DFT results

Crystal, Symmetry, Case, Method, Magnetization M [μB/atom]
Fe2Pd8Ag, C2/m, "(100) surface, 6.6 Å film", r²SCAN, 0.9
intermetallic Co3AuSn2, -, "slab model of the (10-10) surface, slab thickness of about 11 Å, indexed in the ordered cell, Sn atoms nearest the surface replaced with In", HSE06, 0.9
H4MnSOCl2, "C2, no. 5", -, LDA+U, 0.6
Fe3PtNi2, Pmma, "(100) surface, 5.5 Å film", BEEF-vdW, 1.8